Calculated properties

compound, case, method, remark, "binding energy of occupied level 1 (counted from the highest, with levels of like energy grouped) [eV]", "binding energy of occupied level 2 (counted from the highest, with levels of like energy grouped) [eV]", "binding energy of occupied level 3 (counted from the highest, with levels of like energy grouped) [eV]", "binding energy of occupied level 4 (counted from the highest, with levels of like energy grouped) [eV]", "binding energy of occupied level 5 (counted from the highest, with levels of like energy grouped) [eV]", "binding energy of occupied level 6 (counted from the highest, with levels of like energy grouped) [eV]"
gaseous Nb(NMe2)3, name: tris(dimethylamido)niobium, G0W0@ωB97X-D3(BJ)//ωB97X-D3(BJ), not checked against measurements, 6.0, 6.1, 7.7, 8.1, 8.8, 10.8